Simulation summary

compound; symmetry; case; functional; remark; ΔE_f [eV]
Bi1 Hf6 Pt1; Pm-3; neutral V_Bi, 32-atom supercell, elemental reference states; MS1; doubtful: it includes the strain energy of another functional's geometry; 3.65
Au1 Na1 Pb1 Te2; P-1; neutral Pb_i, 30-atom supercell, elemental reference states; r²SCAN; -; 1.51
Ga3 Pt4 Sn1 Sr2; P-4m2; neutral Sn_Pt (site 3 of 3), 30-atom supercell, elemental reference states; MACE-MPA-0 (machine-learned potential); -; 1.59
O2 Sc1 Sn1; R-3m; neutral V_Sc, 28-atom supercell, elemental reference states; DFT-LDA; doubtful: it includes the strain energy of another functional's geometry; 9.59
Co1 P2 Ru1; P2_1/m; neutral P_Ru, 32-atom supercell, elemental reference states; SevenNet-l3i5 (machine-learned potential); doubtful: it relaxed to a cell whose proportions differ from the given one's by over 8%; 1.77
C3 Hf7; R-3m; neutral V_Hf (site 1 of 4), 30-atom supercell, Hf-rich conditions; HSE; doubtful: it includes the strain energy of another functional's geometry; 3.20
O8 Si1 Ti1 Zr2; Cmm2; neutral V_Ti, 48-atom supercell, elemental reference states; HSE; -; 15.38
Bi1 Sb3 Sn2 Te8; Cm; neutral V_Sb (site 2 of 3), 42-atom supercell, elemental reference states; optB86b-vdW; doubtful: it includes the strain energy of another functional's geometry; 1.29